Within r2SCAN, a (110)-oriented orthorhombic TaMn<sub>2</sub>B<sub>4</sub> surface (Immm, No. 71) is found to have a surface energy of 2.54 J/m^2.